First-principles data

According to BEEF-vdW, MgCdGe2As4 in P1 (remark: doubtful: it includes the strain energy of another functional's geometry) has a formation energy of -0.16 eV per atom.
According to MS1, Sc2YSe in R3m, No. 160 has a formation energy of -0.79 eV per atom.
At the PET-OMat-S (machine-learned potential) level, H4FeNBr3 in P6_3, No. 173 shows a formation energy of -0.62 eV per atom.
At the DFT (PBEsol) level, LiZr2Mo in P4/mmm, No. 123 (remark: doubtful: it relaxed to a cell whose proportions differ from the given one's by over 8%) shows a formation energy of 0.11 eV per atom.
According to PET-MAD-S 1.6 (machine-learned potential), Pt2PbGe2 in P6_3/mmc, No. 194 has a formation energy of -0.37 eV per atom.
According to r2SCAN meta-GGA, Zn3Ge in P6_3/mmc, No. 194 has a formation energy of 0.22 eV per atom.
According to DFT (PBEsol), SrAu2GeS2Se2 in P1, No. 1 (remark: doubtful: it relaxed to a cell whose proportions differ from the given one's by over 8%) has a formation energy of -0.65 eV per atom.
According to DFT-LDA, MnCoIn in I4mm, No. 107 has a formation energy of 0.20 eV per atom.
At the r2SCAN meta-GGA level, NbNi3 in R-3m shows a formation energy of -0.24 eV per atom. Experiment gives NbNi3 (δ) a formation enthalpy of -130 kJ/mol, or -0.33 eV/atom.
At the PET-OMAD-S (machine-learned potential) level, HfPtTe4 in C2/m (remark: doubtful: it includes the strain energy of another functional's geometry) shows a formation energy of -0.47 eV per atom.
According to r2SCAN meta-GGA, Ba2Au4Sn2SeS5Te2 in P1 (remark: doubtful: it includes the strain energy of another functional's geometry) has a formation energy of -0.79 eV per atom.
According to r2SCAN meta-GGA, Ti5Co6Ni in Immm, No. 71 has a formation energy of -0.28 eV per atom.
According to DFT-LDA, RbLiGeF6 in P312, No. 149 has a formation energy of -3.13 eV per atom.
According to r2SCAN meta-GGA, In2PAs in P-3m1, No. 164 has a formation energy of -0.06 eV per atom.
According to r2SCAN meta-GGA, MnCo4Al2In in Pmmm, No. 47 (remark: doubtful) has a formation energy of -0.22 eV per atom.
According to HSE06 hybrid DFT, Zr3Si5C8 in P3m1, No. 156 (remark: doubtful: it includes the strain energy of another functional's geometry) has a formation energy of -0.05 eV per atom.
At the r2SCAN meta-GGA level, Pt3Cu5 in P4mm, No. 99 shows a formation energy of -0.11 eV per atom.
According to DFT (PBEsol), AgPd2Sn4 in R-3m, No. 166 has a formation energy of -0.35 eV per atom.
At the PET-MAD-S 1.6 (machine-learned potential) level, CsCuF6 in R-3, No. 148 shows a formation energy of -1.66 eV per atom.
At the r2SCAN meta-GGA level, BaLuTe2F in P4/mmm, No. 123 shows a formation energy of -2.50 eV per atom.
At the MACE-MPA-0 (machine-learned potential) level, Ba2ZnAsBi in Cmc2_1, No. 36 shows a formation energy of -0.81 eV per atom.
At the PET-OMat-S (machine-learned potential) level, MgCuZn2Se4 in I-42m, No. 121 shows a formation energy of -0.64 eV per atom.
At the PET-OMat-S (machine-learned potential) level, V5Te2 in I4/mmm, No. 139 (remark: doubtful: it includes the strain energy of another functional's geometry) shows a formation energy of -0.11 eV per atom.
At the SOGGA level, Hf2CoPd3Ge3 in Amm2, No. 38 (remark: doubtful: it includes the strain energy of another functional's geometry) shows a formation energy of -0.64 eV per atom.